DFT results

BaSr₃Bi₂O in I4mm by HSE06 + spin-orbit coupling → intrinsic a-axis thermopower at 600 K 59 μV K⁻¹, intrinsic a-axis thermopower at 900 K 30 μV K⁻¹, intrinsic c-axis thermopower at 600 K -609 μV K⁻¹, intrinsic c-axis thermopower at 900 K -369 μV K⁻¹
ordered ZrTa₀.₅Nb₀.₅Ge in Immm by DFT (r2SCAN) → maximum phonon energy 34 meV
eulytine (bismuth orthosilicate) by DFT (r2SCAN) (remark: signs depend on the cell's orientation) → SHG coefficient d14 1.31 pm/V
ordered Sn₀.₇₅Ge₀.₂₅S in Pm by r2SCAN+rVV10 and r2SCAN → Fröhlich coupling constant α for electrons 0.518, polaronic binding energy of a conduction electron 17 meV, effective mass of the electron polaron 0.34 mₑ, hole Fröhlich coupling constant 0.641, h⁺ polaron binding energy 21 meV, polaronic hole mass 0.50 mₑ
La₆Al₂GeS₁₄ in P3 by DFT (r2SCAN) → largest component of the Pockels tensor 0.86 pm/V, maximum electro-optic figure of merit n³r 13.1 pm/V, largest electro-optic n³r normalised to the permittivity along the field 0.70 pm/V
NaErGeO₄ in Pnma by DFT (r2SCAN) → 1D u_rms(Na) at 0 K 0.064 Å, 1D u_rms(Er) at 0 K 0.030 Å, 1D u_rms(Ge) at 0 K 0.035 Å, 1D u_rms(O) at 0 K 0.057 Å
SrSnTeO₆ in P312 by DFT (r2SCAN) → shortest Te–O bond length 1.94 Å, shortest Sn–O bond length 2.07 Å, shortest Sr–O bond length 2.55 Å
LaAg₂ in Imma by DFT (r2SCAN) → vibrational Helmholtz free energy at 50 K 15 meV atom⁻¹, vibrational Helmholtz free energy at 100 K 6 meV atom⁻¹, vibrational Helmholtz free energy at 200 K -26 meV atom⁻¹, vibrational Helmholtz free energy at 298 K -71 meV atom⁻¹, vibrational Helmholtz free energy at 600 K -252 meV atom⁻¹, vibrational Helmholtz free energy at 1000 K -553 meV atom⁻¹